formula & symmetry & case & functional & solution energy of Ba relative to its pure element [eV] & E_sol(Ba) at the solubility limit [eV] & Ba impurity relaxation volume Ω_rel [Å³] \\
\hline
Fe3Ir4 & No. 139 & dilute limit of Ba doping & r²SCAN & 3.71 & 4.74 & 16.3 \\